DFT results

We ran ωB97X-D3(BJ) on the gas-phase reaction Ru(dmpd)2 + SiH(NH2)3 → RuH(dmpd) + Si(NH2)3(CH(C(CH2)(CH3))2) (second reactant: a molecular model of a hydride on nitride; surface modeled: silicon nitride; dmpd: 2,4-dimethylpentadienyl) (remark: another of the model's groups binds in the highest saddle, which may lie too low) and found that its entropy change from separated reactants to the transition state on the singlet potential energy surface at 298 K and 1 bar is -190.2 J/(mol K) and its zero-point energy of the singlet transition state relative to the separated reactants is 4.0 kJ/mol.
When the gas-phase protolysis SiHCl(OCH3)2 + CH3OH → SiH(OCH3)3 + HCl is calculated with ωB97X-D3(BJ), the entropy change from separated reactants to the transition state on the singlet potential energy surface at 298 K and 1 bar is -183.5 J/(mol K) and the zero-point energy of the singlet transition state relative to the separated reactants is 6.0 kJ/mol.
When the gas-phase protolysis Sc(Me-amd)Cp2 + HCOOH → Sc(Me-amd)(HCOO)Cp + CpH (Me-amd: N,N'-dimethylacetamidinate) is calculated with ωB97X-D3(BJ), the entropy change from separated reactants to the transition state on the singlet potential energy surface at 298 K and 1 bar is -174.5 J/(mol K) and the zero-point energy of the singlet transition state relative to the separated reactants is -12.8 kJ/mol.
When the homogeneous gas-phase protolytic reaction between TiFI3 and HI producing TiI4 and HF is calculated with ωB97X-D3(BJ), the entropy change from separated reactants to the transition state on the singlet potential energy surface at 298 K and 1 bar is -147.0 J/(mol K) and the zero-point energy of the singlet transition state relative to the separated reactants is -1.6 kJ/mol.
When the homogeneous gas-phase protolytic reaction between SiH2ClF and HF producing SiH2F2 and HCl is calculated with ωB97X-D3(BJ), the entropy change from separated reactants to the transition state on the singlet potential energy surface at 298 K and 1 bar is -137.1 J/(mol K) and the zero-point energy of the singlet transition state relative to the separated reactants is 4.2 kJ/mol.
When the gas-phase oxidative addition of CH3OH to Co(CO)3 to form CoH(CH3O)(CO)3 is calculated with ωB97X-D3(BJ), the entropy of activation at 298 K and 1 bar (doublet pathway, from separated reactants) is -148.3 J/(mol K) and the zero-point vibrational energy contribution to the enthalpy of activation from separated reactants along the doublet path is -9.4 kJ/mol.
When the gas-phase protolysis Ni(CH2CHCH2)Cp + PH3 → Ni(PH2)Cp + CH3CHCH2 is calculated with ωB97X-D3(BJ), the entropy change from separated reactants to the transition state on the singlet potential energy surface at 298 K and 1 bar is -152.2 J/(mol K) and the zero-point energy of the singlet transition state relative to the separated reactants is -0.7 kJ/mol.
When the homogeneous gas-phase protolytic reaction between SiH3OCH3 and H2 producing SiH4 and CH3OH is calculated with ωB97X-D3(BJ), the entropy change from separated reactants to the transition state on the singlet potential energy surface at 298 K and 1 bar is -113.5 J/(mol K) and the zero-point energy of the singlet transition state relative to the separated reactants is 10.5 kJ/mol.
We ran ωB97X-D3(BJ) on the gas-phase reaction Al(CH3CH(CH3)O)(CH3)2 + PH3 → Al(CH3CH(CH3)O)(CH3)(PH2) + CH4 and found that its entropy change from separated reactants to the transition state on the singlet potential energy surface at 298 K and 1 bar is -174.5 J/(mol K) and its zero-point energy of the singlet transition state relative to the separated reactants is 2.5 kJ/mol.
When the gas-phase protolysis Al(CH3CH(CH3)O)(CH3)2 + CH3OH → Al(CH3O)(CH3)2 + CH3CH(CH3)OH is calculated with ωB97X-D3(BJ), the entropy change from separated reactants to the transition state on the singlet potential energy surface at 298 K and 1 bar is -185.0 J/(mol K) and the zero-point energy of the singlet transition state relative to the separated reactants is -2.6 kJ/mol.
We ran ωB97X-D3(BJ) on the homogeneous gas-phase protolytic reaction between RuCl4 and H2O2 producing Ru(OOH)Cl3 and HCl (remark: a ground state's spin is unsure; spin-contaminated) and found that its entropy change from separated reactants to the transition state on the singlet potential energy surface at 298 K and 1 bar is -167.9 J/(mol K) and its zero-point energy of the singlet transition state relative to the separated reactants is -5.5 kJ/mol.
When the homogeneous gas-phase protolytic reaction between WO2(NH2)Cl and NH3 producing WO2(NH2)2 and HCl is calculated with ωB97X-D3(BJ), the entropy change from separated reactants to the transition state on the singlet potential energy surface at 298 K and 1 bar is -148.5 J/(mol K) and the zero-point energy of the singlet transition state relative to the separated reactants is -5.6 kJ/mol.
When the gas-phase insertion reaction of SiHCl with WF6 giving W(SiHClF)F5 is calculated with ωB97X-D3(BJ), the entropy change from separated reactants to the transition state on the singlet potential energy surface at 298 K and 1 bar is -141.2 J/(mol K) and the zero-point energy of the singlet transition state relative to the separated reactants is 5.0 kJ/mol.
We ran ωB97X-D3(BJ) on the homogeneous gas-phase protolytic reaction between Pt(CH3)2(CO)2 and N2H4 producing Pt(NH2NH)(CH3)(CO)2 and CH4 and found that its entropy change from separated reactants to the transition state on the singlet potential energy surface at 298 K and 1 bar is -165.4 J/(mol K) and its zero-point energy of the singlet transition state relative to the separated reactants is -11.4 kJ/mol.
We ran ωB97X-D3(BJ) on the gas-phase protolysis PtCl2(CO)2 + HBr → PtBrCl(CO)2 + HCl and found that its entropy change from separated reactants to the transition state on the singlet potential energy surface at 298 K and 1 bar is -139.9 J/(mol K) and its zero-point energy of the singlet transition state relative to the separated reactants is -3.6 kJ/mol.
When the gas-phase abstraction Rh(acac)(cod) + CH3 → Rh(cyclo[CH2CH2CHCHCH2CHCHCH])(acac) + CH4 (acac: acetylacetonate, cod: 1,5-cyclooctadiene) is calculated with ωB97X-D3(BJ), the entropy of activation at 298 K and 1 bar (doublet pathway, from separated reactants) is -130.2 J/(mol K) and the zero-point vibrational energy contribution to the enthalpy of activation from separated reactants along the doublet path is -3.4 kJ/mol.
We ran ωB97X-D3(BJ) on the gas-phase insertion reaction of GeH2 with Si(CH3)4 giving CH3GeH2Si(CH3)2CH3 and found that its entropy change from separated reactants to the transition state on the singlet potential energy surface at 298 K and 1 bar is -156.4 J/(mol K) and its zero-point energy of the singlet transition state relative to the separated reactants is 12.7 kJ/mol.
We ran ωB97X-D3(BJ) on the gas-phase protolysis Rh(C2H4)2Cp + CH3CH2OH → Rh(CH3CH2O)(C2H4)2 + CpH and found that its entropy change from separated reactants to the transition state on the singlet potential energy surface at 298 K and 1 bar is -188.8 J/(mol K) and its zero-point energy of the singlet transition state relative to the separated reactants is -6.2 kJ/mol.
When the homogeneous gas-phase protolytic reaction between Pt(CH2CHCH2)2 and HBr producing Pt(CH2CHCH2)Br and CH3CHCH2 is calculated with ωB97X-D3(BJ), the entropy change from separated reactants to the transition state on the singlet potential energy surface at 298 K and 1 bar is -132.8 J/(mol K) and the zero-point energy of the singlet transition state relative to the separated reactants is 1.6 kJ/mol.
When the gas-phase reaction Hf(MeCp)2(CH3)2 + Si(OH)2(OSiH3)2 → Hf(OSi(OH)(OSiH3)2)(MeCp)2(CH3) + CH4 (second reactant: a molecular model of a geminal silanol; surface modeled: silica) is calculated with ωB97X-D3(BJ), the entropy change from separated reactants to the transition state on the singlet potential energy surface at 298 K and 1 bar is -230.3 J/(mol K) and the zero-point energy of the singlet transition state relative to the separated reactants is 5.2 kJ/mol.
When PtCl2(CO)2 + In(CH3)3 → Pt(CH3)Cl(CO)2 + In(CH3)2Cl (gas-phase ligand exchange) is calculated with ωB97X-D3(BJ), the entropy change from separated reactants to the transition state on the singlet potential energy surface at 298 K and 1 bar is -191.4 J/(mol K) and the zero-point energy of the singlet transition state relative to the separated reactants is 4.5 kJ/mol.
We ran ωB97X-D3(BJ) (ωB97X-V for some structures) on WF6 + Ga(CH3)3 → W(CH3)F5 + Ga(CH3)2F (gas-phase ligand exchange) and found that its entropy change from separated reactants to the transition state on the singlet potential energy surface at 298 K and 1 bar is -176.3 J/(mol K) and its zero-point energy of the singlet transition state relative to the separated reactants is 7.6 kJ/mol.
When ZnH(C2H5) + SiH4 → ZnH2 + SiH3CH2CH3 (gas-phase ligand exchange) is calculated with ωB97X-D3(BJ), the entropy change from separated reactants to the transition state on the singlet potential energy surface at 298 K and 1 bar is -144.3 J/(mol K) and the zero-point energy of the singlet transition state relative to the separated reactants is 5.5 kJ/mol.
When the gas-phase protolysis WH2Cp2 + CH3SH → WH(CH3S)Cp2 + H2 is calculated with ωB97X-D3(BJ), the entropy change from separated reactants to the transition state on the singlet potential energy surface at 298 K and 1 bar is -153.0 J/(mol K) and the zero-point energy of the singlet transition state relative to the separated reactants is -3.7 kJ/mol.
When the gas-phase abstraction Al(CH3CH(CH3)O)(CH3)2 + NH2 → Al(CH3CH(CH2)O)(CH3)2 + NH3 is calculated with ωB97X-D3(BJ), the entropy of activation at 298 K and 1 bar (doublet pathway, from separated reactants) is -183.9 J/(mol K) and the zero-point vibrational energy contribution to the enthalpy of activation from separated reactants along the doublet path is 3.2 kJ/mol.
When the gas-phase ligand exchange NiCl2 + GeH4 → NiHCl + GeH3Cl is calculated with ωB97X-D3(BJ), the entropy of activation at 298 K and 1 bar relative to the separated reactants on the triplet path is -115.2 J/(mol K) and the ZPE correction to ΔH‡ (triplet surface, relative to separated reactants) is 1.9 kJ/mol.
We ran ωB97X-D3(BJ) on the homogeneous gas-phase protolytic reaction between Si(CH3)2(NH2)2 and NH3 producing Si(CH3)(NH2)3 and CH4 and found that its entropy change from separated reactants to the transition state on the singlet potential energy surface at 298 K and 1 bar is -169.3 J/(mol K) and its zero-point energy of the singlet transition state relative to the separated reactants is 1.3 kJ/mol.
When the gas-phase addition Nb((CH3)3CN)(N(CH3)2)3 + CH3OH → Nb((CH3)3CNH)(N(CH3)2)3(CH3O) is calculated with ωB97X-D3(BJ), the entropy change from separated reactants to the transition state on the singlet potential energy surface at 298 K and 1 bar is -170.9 J/(mol K) and the zero-point energy of the singlet transition state relative to the separated reactants is -6.1 kJ/mol.
We ran ωB97X-D3(BJ) on the gas-phase ligand exchange Ga(CH3)3 + GeH4 → GaH(CH3)2 + GeH3CH3 and found that its entropy change from separated reactants to the transition state on the singlet potential energy surface at 298 K and 1 bar is -158.5 J/(mol K) and its zero-point energy of the singlet transition state relative to the separated reactants is 10.7 kJ/mol.
We ran ωB97X-D3(BJ) on the gas-phase abstraction Ru(cod)(CO)3 + Cl → Ru(cyclo[CH2CH2CHCHCH2CHCHCH])(CO)3 + HCl (cod: 1,5-cyclooctadiene) and found that its entropy of activation at 298 K and 1 bar (doublet pathway, from separated reactants) is -118.7 J/(mol K) and its zero-point vibrational energy contribution to the enthalpy of activation from separated reactants along the doublet path is -18.7 kJ/mol.
We ran ωB97X-D3(BJ) on the gas-phase reaction Hf(CH3O)(MeCp)2(CH3) + HOSiH2OSiH2OH → Hf(OSiH2OSiH2OH)(CH3O)(MeCp)2 + CH4 (path: direct proton transfer from the second OH; second reactant: a molecular model of a pair of neighbouring silanols; surface modeled: silica) and found that its entropy change from separated reactants to the transition state on the singlet potential energy surface at 298 K and 1 bar is -251.8 J/(mol K) and its zero-point energy of the singlet transition state relative to the separated reactants is 5.3 kJ/mol.
We ran ωB97X-D3(BJ) on the gas-phase protolysis TaH3Cp2 + HCl → TaH3CpCl + CpH and found that its entropy change from separated reactants to the transition state on the singlet potential energy surface at 298 K and 1 bar is -131.7 J/(mol K) and its zero-point energy of the singlet transition state relative to the separated reactants is 10.2 kJ/mol.